DFT results

| crystal | symmetry | case | functional | remark | result |
|---|---|---|---|---|---|
| tetragonal Ru₂Al₃ | I4/mmm | magnesium diffusion via vacancies, Al-site substitutional–vacancy pair, vacancy also on the Al site | r²SCAN | - | Q_Bader(Mg), lowest-energy state 1.59 e; magnetic moment of Mg in the lowest-energy state 0 Bohr magnetons; ΔV_rel (ground state) -3.2 Å³; shortest Mg-Ru distance in the lowest-energy state 2.61 angstrom; shortest Mg-Al distance in the lowest-energy state 2.68 angstrom |
| the reaction Al(CH3CH(CH2)CH3)3* → Al(CH3CH(CH2)CH3)2* + CH3CH(CH2)CH3* on Al-terminated RuAl(100) precovered with 13.6 O per nm² | - | 1.61 nm² cell | RPBE//rev-vdW-DF2 | the layer has a lower arrangement that the search missed; the saddle has no imaginary mode on a rigid slab; the surface itself rearranges; the layer rearranges into a lower form than its reference; the search may have missed a lower arrangement of the layer; may include a further rebuilding of the surface | TS energy vs. gas-phase reactant -0.16 eV |
| InGaZnO₄ in the amorphous state | - | Zn atom (neighbours O at 1.86, 1.99, 2.13 and 2.20 Å; nearest metal Ga at 2.91 Å; 2.14 Å from the defect) at an O vacancy (charge +2; the missing O was bonded to 2 Ga and 1 Zn; nearest metals Zn at 2.1 Å, Ga at 2.4 Å, Zn at 2.9 Å, Ga at 2.9 Å and In at 3.1 Å) | HSE06 ΔSCF on r2SCAN geometries | not checked against measurements; a learned potential made the glass; without the cell's charged background, about 0.2 eV higher per unit of positive charge | Zn 2p XPS binding energy shift vs. the mean over Zn atoms in the defect-free film 0.47 eV |
| Mn substituting for Ni at the NiAl(110)/Si-terminated 3C-SiC(111) coincidence interface | - | solute on an Ni site, 0.7 Å from the interface, 1.16 nm²/solute, 10:14 matched surface cells, rotated 10.9°, SiC strained by 1.4%/-0.6% | r²SCAN | not checked against measurements; an idealized interface, with no sites tried inside the SiC | E_seg relative to a substitutional site in bulk NiAl (negative if bound) -0.63 eV |
| amorphous In-Ga-Zn oxide (In:Ga:Zn = 1:1:4) | - | Ga atom (with a share of the trapped electrons; neighbours O at 1.89, 1.90 and 2.00 Å; nearest metal Ga at 2.65 Å; 1.51 Å from the defect) at an O vacancy (charge 0; the missing O was bonded to 2 Ga and 2 Zn; nearest metals Ga at 1.5 Å, Ga at 1.6 Å, Zn at 2.5 Å, Zn at 2.8 Å and Zn at 3.3 Å) | HSE06 on r2SCAN geometries | such values missed their lab check; a learned potential made the glass; includes a lasting rearrangement of the glass; the sign means little, as η is near 1 | ⁷¹Ga QCC (C_Q) 18.9 MHz; η (EFG) 0.87 |
| a single Cl adatom on Ru(10-10) | - | - | GGA-PBEsol | - | nearest Ru neighbor distance at the minimum-energy binding site 2.36 angstrom; adatom height at the lowest-energy site, relative to the outermost atom of the clean surface 2.02 angstrom; Bader charge at the preferred adsorption site -0.43 e; absolute Hirshfeld spin moment of the adatom at its most stable site 0.00 Bohr magnetons |
| low quartz (silicon(IV) oxide) | - | iridium interstitial (Irᵢ), charge +2, spin 1/2, about C1 symmetry, nucleus: O with 2 Si at 1.62 to 1.64 Å, 2.78 Å from the atom with the most spin | HSE06 | - | spin-up minus spin-down p occupation in the atom's PAW sphere 0.020 electrons |
| the aqueous cleavage of the Si-O bond of Si(CH3)(OH)2-OSiH3 (a cluster model of a low-k organosilicate) by water | - | 6 further explicit waters, in pure water, associative path | B3LYP-D4/C-PCM | this method missed its lab check | Gibbs free energy increase at 25 °C between the two points that define the ωB97M-V barrier 97.6 kJ mol⁻¹ |
| CuYP₂Se₆ monolayer, CuInP₂S₆ structure type | - | relaxed from a polar starting point, upward polarization | r2SCAN+rVV10 | another form is lower than the polar one | lattice constant 6.502 angstrom |
| layered perovskite Sr₄Ti₃O₁₀ (Ruddlesden-Popper) with 1 La and 1 Na in place of Sr for every 2 formula units | - | lowest-energy ordering found, stress-free, space group P1, RP reference cell with a ≤ b | r2SCAN+rVV10 | this method missed its lab check; the Ruddlesden-Popper cell can't hold tilts that may lower it; the cell is polar, so this may be a frozen ferroelectric's response; its force constants are noisier than usual | soft phonon frequency for polarization along a 80 cm⁻¹; soft-mode frequency (E ∥ b) 103 cm⁻¹; soft-mode frequency (E ∥ c) 195 cm⁻¹; Δε_soft/ε_ion along a 0.27; relative weight of the soft mode in the phonon part of the permittivity (E ∥ b) 0.16; soft-mode fraction of the ionic dielectric tensor component ε_ion,cc 0.18 |
| amorphous indium gallium zinc oxide with an atomic ratio of In:Ga:Zn = 1:4:1 | - | O atom (bonded to 2 Ga and 1 Zn at 1.81 to 1.96 Å), quenched, defect-free, sample ID 5 | LAK on r2SCAN geometries | such values missed their lab check; a learned potential made the glass | ¹⁷O NMR quadrupolar coupling parameter C_Q 5.81 MHz |
| ferroelectric Pca2_1 HfO₂(001) film sandwiched between Ti-terminated TiN(111) electrodes under short-circuit conditions | - | 8 cation planes thick, rock-salt TiN strained to fit the film, abrupt single-domain model, polarization counted from cubic fluorite, with 1 O added for each outermost cation at its top interface | PBEsol on r2SCAN+rVV10 geometries | not checked against measurements; such voltages were far off in lab checks, mostly with the wrong sign | Vbi at D = 0 (top electron barrier minus bottom) 0.03 V |
| orthorhombic TiSi₂ (titanium disilicide) | Cmcm | C49 structure, axes a < c < b, shear on (010) along [100], all other stresses relaxed | r²SCAN | - | minimum eigenvalue of the acoustic tensor at 14% shear strain 51.1 GPa; minimum eigenvalue of the acoustic tensor at 17.5% shear strain 34.5 GPa |
| amorphous indium gallium zinc oxide with an atomic ratio of In:Ga:Zn = 2:1:3 | - | O atom (neighbours Zn at 1.99 Å (which has 4 O), In at 2.12 Å (4 O), In at 2.19 Å (6 O), In at 2.29 Å (5 O); 2.43 Å from the defect) at an O vacancy holding one H (charge +1; as H on metal; the missing O was bonded to 4 In; nearest metals In at 2.1 Å, In at 2.2 Å, In at 2.4 Å, In at 2.7 Å and Zn at 3.0 Å) | LAK ΔSCF on r2SCAN geometries | not checked against measurements; a learned potential made the glass; without the cell's charged background, about 0.2 eV higher per unit of positive charge | O 1s XPS binding energy shift vs. the mean over O atoms in the defect-free film 0.39 eV |
| luzonite-type Ga₀.₇₅Al₀.₂₅As | - | indium dopant on an aluminum site (In(Al)), ordered structure, atoms exchanged with the bulk elements | HSE06 | not checked against measurements | E_form (EF at midgap) 0.73 eV; ground-state defect charge for EF − EV = Eg/2 0.00 e; formation energy at the VBM for charge state 0 0.73 eV |
| shorted capacitor of polar (Pca21) Hf0.5Zr0.5O2 (001) on Ti-ended TiN(111) and under Mo(110) | - | 8 cation planes thick, ordered alloy, rock-salt TiN and bcc Mo strained to fit the film, abrupt single-domain model, polarization counted from cubic fluorite, polarized away from the top interface | LDA on r2SCAN+rVV10 geometries | not checked against measurements; the film became distorted at an interface | out-of-plane internal field E_int in the film (positive if parallel to the polarization) -5.3 MV/cm |
| beta-trisilicon tetranitride | P6₃/m | carbon dopant on a silicon site (C(Si)), total spin moment of 0 μB in the 0 charge state and 1 μB in the -1 charge state | DD-r2SCAN + one-dimensional multiphonon theory with HSE06 coupling | one charge is never the lowest (negative U); the carrier changes its orbital on the way; from an extrapolated curve; such values missed their lab check badly, and real capture can be far faster | electron capture cross-section σn at 300 K via direct multiphonon emission, defect charge q = 0 before capture 2.6e-14 cm² |
| ZnO (zinc monoxide) | - | indium-nitrogen pair (In(Zn)–N(O)), charge +1, spin 1/2, about C1 symmetry, nucleus: Zn with 3 O at 1.96 to 1.99 Å and 1 N at 1.98 Å, 1.98 Å from the atom with the most spin | DD-PBE0 on HSE06 geometries | the isotropic part lacks core polarization | ⁶⁷Zn isotropic hyperfine interaction A_iso -16.5 MHz; ⁶⁷Zn anisotropic hyperfine constant b (A∥ = a + 2b) -2.76 MHz |
| oxygen vacancy in amorphous gallium–tin oxide (Ga:Sn atomic ratio 1:1) | - | - | HSE06 (relaxed in HSE06) | a learned potential made the glass; probably too shallow; leaves out levels buried in the valence band; some of its traps are shallow in r2SCAN, and may ionise in a larger cell | site-to-site standard deviation of the filled Kohn-Sham defect level, q = 0 0.40 eV |
| amorphous In-Ga-Zn oxide (In:Ga:Zn = 3:2:1) | - | 12 Zn atoms, defect-free, quenched sample 8 | r2SCAN with semicore states | such values missed their lab check; a learned potential made the glass | mean absolute C_Q(⁶⁷Zn) (all sites) 20.8 MHz; average magnitude of C_Q(⁶⁷Zn) for the 8 Zn atoms bonded to 4 O 22.7 MHz; average magnitude of C_Q(⁶⁷Zn) for the 4 Zn atoms bonded to 5 O 17.1 MHz |
| (100)-oriented Ge slab with a 2×1 reconstruction and every dimer atom singly terminated by Cl | - | one impact of a neutral 50 eV Ar atom, perpendicular incidence, impact site 0.1 Å from the centre of the largest hollow among the top atoms, path missing Ge (2.6 Å below the top) by 0.09 Å and Ge (4.0 Å below the top) by 1.91 Å, slab temperature 0 K, at the time of peak projectile force | r2SCAN molecular dynamics | the slab is thin for this impact; one trajectory, not a mean | depth of the incident particle beneath the highest host atom (negative when above) 1.37 angstrom |
| Si | Fd-3m | cleavage through a sheet of As on Si sites in the (111) plane, 7.8 As per nm² or 1 per primitive cell of the plane, neutral cell, cut between atomic planes 2.36 Å apart | PBEsol on rescaled r2SCAN geometries | not checked against measurements; the guests' form in the crystal is probably only metastable | change in unrelaxed cleavage energy per As atom with respect to the pristine crystal -1.82 eV; maximum traction under rigid separation (estimated at the r2SCAN peak-traction opening) 8.60 GPa; relative shift of the maximum traction from the pure-crystal value, estimated at the opening of maximum traction in r2SCAN -59.8 % |
| wurtzite GaN | P63mc | S on N's site next to a vacancy of Ga, charge -1, C1 but nearly Cs symmetry, local vibrational mode: the 3rd highest of 4, in a phonon gap | r²SCAN | its lab check passed, but had no case like this | harmonic wavenumber ν̃ 380 cm⁻¹; harmonic LVM frequency with the defect's S as S-34 instead of S-32 373 cm⁻¹ |
| AlN (aluminium nitride) | - | hafnium-scandium pair (Hf(Al)–Sc(Al)), charge +1, atom: Hf with 4 N at 2.01 to 2.04 Å, part of the defect | HSE06 ΔSCF on r2SCAN geometries | such values missed their lab check, which had only other elements; the frozen core may make Hf's shifts 10 to 20% too large | Hf 4f core-level shift with respect to Hf_Al in the +1 charge state -0.10 eV |